PBEsol on HSE06 geometries run on monoclinic HfO₂ (P2₁/c), pair made of a Zr-for-Hf substitution and a Ti-for-Hf substitution (Zr_Hf–Ti_Hf), charge +1, spin 1/2, about C1 symmetry, nucleus: Hf with 7 O at 2.03 to 2.27 Å, 2.27 Å from the atom with the most spin finished: N↑ − N↓ in the atom's Voronoi cell = -0.008 electrons